Computed values

crystal & symmetry & method & result \\
\hline
rhombohedral Ca4Ag2ZnGa & R-3m & r²SCAN & Ca 3d projected DOS at the Fermi level (states/eV per Ca atom) 0.46; Ag 4d projected DOS at the Fermi level (states/eV per Ag atom) 0.036; Zn 3d projected DOS at the Fermi level (states/eV per Zn atom) 0.003; Ga 4s projected DOS at the Fermi level (states/eV per Ga atom) 0.026; Ga 4p projected DOS at the Fermi level (states/eV per Ga atom) 0.47 \\
orthorhombic SrMg2Ir & Cmcm & r²SCAN & Sr 4d projected DOS at the Fermi level (states/eV per Sr atom) 0.55; Ir 5d projected DOS at the Fermi level (states/eV per Ir atom) 0.44 \\
trigonal Cs3Na2AgF9 & P-3m1 & r²SCAN & Ag 4d projected DOS at the Fermi level (states/eV per Ag atom) 1.65; F 2p projected DOS at the Fermi level (states/eV per F atom) 0.78 \\
tetragonal Sc4RhIr3 & I4/mmm & r²SCAN & Sc 3d projected DOS at the Fermi level (states/eV per Sc atom) 0.11; Rh 4d projected DOS at the Fermi level (states/eV per Rh atom) 0.38; Ir 5d projected DOS at the Fermi level (states/eV per Ir atom) 0.22 \\
orthorhombic YIrGa4 & Cmcm & r²SCAN & Y 4d projected DOS at the Fermi level (states/eV per Y atom) 0.36; Ir 5d projected DOS at the Fermi level (states/eV per Ir atom) 0.30; Ga 4s projected DOS at the Fermi level (states/eV per Ga atom) 0.040; Ga 4p projected DOS at the Fermi level (states/eV per Ga atom) 0.19 \\
Zr3Co & Cmcm & r²SCAN & Zr 4d projected DOS at the Fermi level (states/eV per Zr atom) 0.93; Co 3d projected DOS at the Fermi level (states/eV per Co atom) 0.53 \\
orthorhombic Y6InAl5 & Immm & r²SCAN & Y 4d projected DOS at the Fermi level (states/eV per Y atom) 0.44; In 5s projected DOS at the Fermi level (states/eV per In atom) 0.039; In 5p projected DOS at the Fermi level (states/eV per In atom) 0.13; Al 3p projected DOS at the Fermi level (states/eV per Al atom) 0.15 \\
tetragonal Cu2AuGeS4 & I-42m & r²SCAN & Cu 3d projected DOS at the Fermi level (states/eV per Cu atom) 0.82; Au 5d projected DOS at the Fermi level (states/eV per Au atom) 0.72; Ge 4s projected DOS at the Fermi level (states/eV per Ge atom) 0.010; Ge 4p projected DOS at the Fermi level (states/eV per Ge atom) 0.055; S 3p projected DOS at the Fermi level (states/eV per S atom) 0.73 \\